First-principles data

Q: What does r2SCAN+rVV10 give for a Cl atom (bonded to 3 Cu of the surface) of reacted ZnCl2 (split into ClZn (on Cu) and Cl (on Cu)) on clean Cu(111) (adsorption density 1.14 nm⁻²) (remark: other products may be lower)?
A: The shortest Cl–Cu bond length to the surface is 2.34 Å, the longest Cl–Cu bond length to the surface is 2.36 Å and the vertical offset Δz from the highest non-H atom of the pre-adsorption surface is 1.8 Å.